Computed values

LaAgOS in P4/nmm / HSE06+D3(BJ)-ATM / calculated smallest direct gap 2.355 eV
ordered Hf0.5Ti0.5O2 in Pmn21, Sb-on-Ti substitution (Sb_Ti), 1-in-4 replacement / r²SCAN / net spin moment of the cell 1 μB / largest spin moment on one atom 0.245 μB
WSeTe in P63mc, sheet, 1 layer / HSE06@PBE (remark: doubtful) / electron affinity 3.5 eV
AlGa5P6 in P1 / PBEsol / lattice constant a 3.851 Å / lattice constant b 6.665 Å / lattice constant c 10.18 Å / density 3.857 g/cm³ / mean distance to the nearest neighbour 2.355 Å / mean distance from Al to its 4 nearest neighbours 2.361 Å